First-principles data

TiAlN2 (I41/amd), Be migration by the vacancy mechanism, an ordered alloy, on N's site, paired with a vacancy of N by RPBE on r²SCAN geometries (remark: the same calculation in r2SCAN missed its lab check) → Ea for diffusion at constant cv 1.46 eV
O vacancy with 2 H atoms added near the interface between amorphous Al2O3 and β-Ga2O3(-201), 3.3 Å into the β-Ga2O3 from interface 1 by TASK (remark: one site in one model; shallow levels aren't counted; the passivant doesn't stay bonded at the defect; includes a wider rearrangement of the stack; its depth differs with its charge) → thermodynamically stable charge state with Fermi level at the valence band edge of β-Ga2O3 4 e, stable defect charge with Fermi energy at the conduction band bottom of β-Ga2O3 0.00 e
scission of surface-bound Hf(HF)NF into surface-bound HfNF and HF on the Hf/N termination of HfN(100) by optB88-vdW//rev-vdW-DF2 (remark: the same calculation in rev-vdW-DF2 missed its lab check; freeing the products takes more than this barrier; a reactant or product has no intact minimum) → activation barrier relative to the adsorbed reactant 0.35 eV
amorphous In-Ga-Zn-O (In:Ga:Zn = 2:1:1), In atom (bonded to 6 O; 3.20 Å from the defect) at interstitial H (charge +1; as a hydroxyl; nearest metals Ga at 2.3 Å, In at 2.6 Å, In at 2.8 Å, Ga at 3.1 Å and In at 3.2 Å) by HSE06 on r²SCAN geometries (remark: such values missed their lab check, which had only other elements; a learned potential made the glass; includes a lasting rearrangement of the glass) → ¹¹⁵In C_Q -226 MHz
a-In-Ga-O (cation ratio In:Ga = 3:1), Ga atom (bonded to 4 O; 2.26 Å from the defect) at an O vacancy (charge +2; the missing O was bonded to 2 In and 1 Ga; nearest metals Ga at 2.3 Å, In at 2.5 Å, In at 2.5 Å, Ga at 2.6 Å and In at 2.9 Å) by HSE06 on r²SCAN geometries (remark: such values missed their lab check; a learned potential made the glass) → ⁷¹Ga NMR quadrupolar coupling parameter C_Q 17.9 MHz
deprotonation of [Pd(C2H7NO)(H2O)2]²⁺ in water to give [Pd(C2H6NO)(H2O)2]⁺ and H⁺, ligand, in any protonation state: ethanolamine by ωB97M-V/SMD//B3LYP-D4 with no outer waters and a literature proton hydration energy (remark: this method missed its lab check; the method's mean absolute error on like measurements is 4.1 log units) → acid dissociation constant (pKa) at 25 °C -0.8, ΔrG° at 25 °C -4.4 kJ/mol
COOH on the (321) surface of molybdenum precovered with 5.4 iodine atoms per nm², 1.11 nm² cell by rev-vdW-DF2 → d_min(O–Mo), adsorbate O to surface Mo 2.14 angstrom, d_min(C–Mo), adsorbate C to surface Mo 2.14 angstrom, d_O–C of the adsorbed species 1.35 angstrom, d_O–H of the adsorbed species 0.98 angstrom
the reaction AlI3* → AlI2* + I* on Al-terminated Al3Ti(110) precovered with 17.1 Al per nm², 1.4 nm² cell by harmonic transition-state theory on rev-vdW-DF2 (remark: this method missed its lab check on clean surfaces' barriers; may be too fast, as any rise to the separated fragments isn't counted) → log10 of the reactive sticking probability at 300 °C 0.0
surface reaction H2O* → OH* + H* over Ru(0001) at a chd coverage of 1.9 per nm², 1.59 nm² cell, chd: 1,3-cyclohexadiene by harmonic transition-state theory on RPBE//rev-vdW-DF2 (remark: any barrier to entering the layer is left out) → common logarithm of the reaction probability per surface collision from the gas phase at 300 °C, layer blocking not included -7.4
cubic GaAs, nitrogen–vacancy defect pair (N_{As}–V_{As}), charge +3 by DFT-r2SCAN (remark: such values missed their lab check, which had only other elements; one k-point can split like atoms by about 0.3 eV) → initial-state shift in Ga 2p core-electron binding energy (ΔCEBE) from its perfect-crystal value, for a single atom 1.6 Å from the defect center 1.60 eV, ΔEB(Ga 2p) relative to the perfect crystal (initial state, mean of 2 atoms 2.9 Å from the defect centre) 1.13 eV, ΔEB(Ga 2p) relative to the perfect crystal (initial state, mean of 2 atoms 3.6 Å from the defect centre) 1.22 eV, initial-state shift in Ga 2p core-electron binding energy (ΔCEBE) from its perfect-crystal value, for a single atom 4.0 Å from the defect center 0.92 eV, initial-state shift in Ga 2p core-electron binding energy (ΔCEBE) from its perfect-crystal value, for a single atom 4.8 Å from the defect center 1.20 eV
Mo3Si (Pm-3n), V on Si's site by PBEsol on r²SCAN geometries (remark: not checked against measurements) → defect formation energy of dissolved V, chemical potentials fixed by bulk V and bulk Si 1.70 eV
Gd-doped polar orthorhombic Hf0.5Zr0.5O2 (Pca2₁) with Gd on 6.25% of cation sites and charge-compensating vacancies on 1.56% of O sites, (001) film at +2% biaxial strain, one quasi-random Hf15Zr15Gd2O63 cell, lowest unconstrained path found for polarization reversal in 32 formula units by DFT-r2SCAN (remark: not checked against measurements; the path passes a structure below both polar states; may be too low; its saddle is one of uniform reversal) → activation barrier for ferroelectric switching 8.5 meV per formula unit
rock-salt ZrN (Fm-3m), Pt migration by the vacancy mechanism, path: the lowest for long-range travel, on Zr's site, paired with a vacancy of Zr by DFT-r2SCAN (remark: not checked against measurements) → minimum eigenvalue of ΔPij = Pij(saddle) − ⟨Pij(ground state)⟩, averaged over orientations, P being the elastic dipole tensor (positive for expansion) -2.5 eV, intermediate principal value of the saddle-point elastic dipole tensor relative to the orientation-averaged ground state (positive = expansive) 4.3 eV, maximum eigenvalue of the elastic dipole difference P_saddle − ⟨Pgs⟩, with ⟨ ⟩ the average over orientations (positive = expansive) 16.1 eV
zincblende InP (F-43m, #216), beryllium–phosphorus defect pair (Be_{In}–P_{In}), charge +1, atom: P with 4 P at 2.24 to 2.26 Å, part of the defect by PBEsol ΔSCF on r²SCAN geometries (remark: such values missed their lab check, which had only other elements; one k-point can split like atoms by about 0.3 eV) → P 2p BE shift vs. pristine crystal 3.12 eV
a Si vacancy with added 3 H near the interface of nitrided SiO2 on 4H-SiC(11-20), 2.2 Å into the 4H-SiC from interface 1 by TASK (remark: one site in one model; shallow levels aren't counted) → stable charge state q at EF = EV (4H-SiC) 0.00 e, most stable charge state when EF lies at the CBM of 4H-SiC -1 e
clean α-Al2O3(0001) surface, ordered monolayer of the carboxylic acid C5H10O2 (R-COOH → RCOO* + H*, R = butyl, H* on a surface anion), 3.41 molecules per nm², 2 per cell by BEEF-vdW on rev-vdW-DF2 geometries (remark: not checked against measurements) → SAM formation energy per molecule vs the unfunctionalized surface and gas-phase precursor (negative if exothermic) -2.45 eV
Ru at the coherent interface of Cu(111) with two sheets of h-BN, one solute atom per 0.66 nm², matched at 1:1 surface cells, rotated by 0°, BN strained by 0.7% and 0.7% by r²SCAN+rVV10 (remark: the same calculation in r2SCAN missed its lab check; an idealized interface, with no sites tried inside the BN; includes a transfer of charge that parted faces wouldn't have) → solute-induced change in the work of separation per solute atom in the Rice-Wang model, solute on the BN side after fracture (negative = embrittling) 4.53 eV, solute effect on work of separation, ΔW_sep per unit area, solute on the BN cleavage surface 1.10 J m⁻²
freestanding 2H-phase WTe2 monolayer with two neighboring Te vacancies in the same Te plane by dielectric-dependent range-separated hybrid r²SCAN (remark: a charge is only barely stable; such values missed their lab check) → trap level Et − Ev (+1/0) 0.13 eV, trap depth Ec − Et (+1/0) 1.77 eV, defect level ε(+1/0) with respect to the vacuum level -5.07 eV
amorphous In-Ga-Zn-O (In:Ga:Zn = 1:3:6), O atom (bonded to 1 In and 3 Zn; 3.70 Å from the defect) at interstitial H (charge +1; as a hydroxyl; nearest metals Ga at 2.5 Å, Zn at 2.6 Å, In at 3.0 Å, Zn at 3.0 Å and Zn at 3.1 Å) by DFT-r2SCAN (remark: such values missed their lab check; a learned potential made the glass) → ¹⁷O quadrupolar coupling constant C_Q 1.07 MHz, quadrupolar asymmetry 0.39
interstitial O atom in the vicinity of the a-HfO2/a-In2O3 interface, 2.4 Å into the amorphous HfO2 from interface 1, bonded to 1 Hf + 2 O at charge +2, bonded to 2 Hf + 2 In at charge -2 by DFT-HSE06 (remark: one site in one model; the defect moves or rebonds away from this site; this method missed its lab check; includes rebonding) → ΔQ (0/-2) 12.8 amu^½ Å
SiH2I2 adsorbate on Co/Si-terminated CoSi(100) with a preadsorbed iPr-amd density of 1.3 nm⁻², 1.56 nm² cell, iPr-amd: N,N'-diisopropylacetamidinate by r²SCAN+rVV10//rev-vdW-DF2 (remark: the same calculation in rev-vdW-DF2 missed its lab check on clean surfaces; the slab's lower magnetic state isn't used) → Ead (negative = bound) -2.39 eV
P42/nmc tetragonal ZrO2, Zn on 3.12% of cation sites, compensating O vacancies on 1.56% of O sites, clamped to the polar phase's (111) plane at -2% biaxial strain, in its own lowest orientation, one quasi-random Zr31ZnO63 cell by r²SCAN+rVV10 (remark: this method missed its lab check) → ΔE vs. polar Pca21 film -5.0 meV per formula unit
Si–O bond scission in Si(CH3)(OH)2-OSiH3, a molecular model of low-k organosilicate glass, via acidic hydrolysis with H3O⁺ in water, 1 further explicit water, etchant at 1 mol/L, associative path by LC-ωPBE-D3(BJ)/SMD//B3LYP-D4 (remark: this method missed its lab check; with so few waters the separated reactants lie too high, so the etchant seems too reactive) → ΔG(separated reactants → reactant complex) at 25 °C 21.1 kJ/mol, Gibbs free energy of the first transition state (Si-O bond formation and H transfer) relative to the separated reactants at 25 °C 77.4 kJ/mol, free energy ΔG of the reaction intermediate referenced to infinitely separated reactants (adduct, 25 °C) 76.8 kJ/mol, ΔG‡ of the second TS (Si–O scission with H transfer, 25 °C) measured from the separated reactants 81.0 kJ/mol, Gibbs free energy of the product complex relative to the separated reactants at 25 °C 45.3 kJ/mol
YAl3N4 (Cm, #8), palladium atom occupying an yttrium lattice site (Pd_{Y}), an ordered alloy by r²SCAN with HSE06 band edges → zero-phonon line for hole capture in charge state -1 2.05 eV, lattice relaxation energy for hole capture by the -1 charge state 0.46 eV, average phonon energy ⟨ħω⟩ for hole trapping at a defect of charge -1 69 meV, lower bound on the electron–phonon coupling strength (Huang–Rhys S) for hole capture at defect charge -1 6.6, classical activation energy for non-radiative capture of a hole by the defect with charge -1 1.40 eV, emission FWHM at 300 K for hole capture in charge state -1 0.45 eV
gaseous Ga(C9H16NO2)3 (C9H16NO2 has SMILES CCOCCN=C(C)C=C(C)[O-]), from the crystal with space group P21/c, 4 formula units per primitive cell by rev-vdW-DF2 → total dipole moment μ_tot 2.87 D, average gallium–oxygen bond length 1.995 angstrom, average gallium–nitrogen bond length 2.079 angstrom
amorphous In-Ga-Zn oxide (In:Ga:Zn = 2:3:1), O atom (bonded to 1 In and 2 Ga at 1.82 to 2.27 Å), defect-free, quenched sample 6 by DFT-r2SCAN (remark: such values missed their lab check; a learned potential made the glass) → ¹⁷O quadrupolar coupling constant C_Q -4.24 MHz, quadrupolar asymmetry 0.61
pyridine adsorbed on Cu(100), with half a layer of Cl in fourfold hollows (c(2×2)), coverage 0.99 per nm², intact by rev-vdW-DF2 (remark: not checked against measurements) → energy of adsorption, negative when adsorption is favorable -0.33 eV
amorphous In-Ga-Zn-O (In:Ga:Zn = 1:1:2), O atom (bonded to 1 In and 2 Zn; 1.67 Å from the defect) at interstitial H (charge -1; as a hydroxyl; nearest metals Zn at 2.4 Å, Zn at 2.5 Å, Zn at 2.6 Å, Zn at 2.7 Å and In at 2.8 Å) by DFT-r2SCAN (remark: not checked against measurements; a learned potential made the glass; it may ionize in a larger cell; metals trap two of the electrons, and in HSE06 such forms are almost never as stable as charge +1; without the cell's charged background, about 0.2 eV higher per unit of positive charge; with the core hole its sign may differ) → initial-state O 1s core-level binding energy shift relative to the O average in the defect-free film -0.56 eV, initial-state chemical shift of the O 1s XPS binding energy from the same atom's defect-free value 0.19 eV
(NH2 + H)/AlN(10-10) (one Al-NH2 bond per top Al, one N-H bond per top N), Al atom (bonded to 3 C, and to N of the surface) of intact adsorbed AlMe3, coverage 1.08 per nm² by r²SCAN+rVV10 → smallest bonded Al–C distance 1.97 angstrom, maximum Al–C bond length 2.00 angstrom, d(Al–N_surf) 2.03 angstrom, z coordinate relative to the highest non-hydrogen atom of the slab without adsorbate 1.8 angstrom
an extra Au atom in amorphous Ru80P20, relaxed from the largest voids, mean over sites by PBEsol on r²SCAN geometries (remark: not checked against measurements; a learned potential made the glass; other atoms move most in some hops) → transition-state solution energy for the easiest hop, relative to bulk gold 3.35 eV
Cu2Al3 (P-3m1, #164), free-standing 0.86 nm diameter [0001] nanowire, 20 atoms per repeat, as Al12Cu8 by RPBE on rescaled r²SCAN geometries (remark: not checked against measurements) → excess energy with respect to bulk at 0 K 0.472 eV/atom, (E − E_bulk)/A at 0 K (A the nominal surface area) 1.08 J m⁻²
PSG with a 1:8 P:Si atomic ratio (modeled as Si32P4O74), reaction Si-O + H2S → Si-SH + H-O of one molecule with one Si-O bond, at one 1.62 Å bond picked as typical, with the attacked Si bonded to 4 O, and the leaving O to 2 Si at an angle of 141° to the bond by rev-vdW-DF2 on r²SCAN+rVV10 geometries (remark: the same calculation in r2SCAN+rVV10 missed its lab check on reaction energies; the glass is a bond-switching model; other bonds change too) → product-state energy with the free molecule plus empty glass as the zero of energy (negative = more stable) 1.49 eV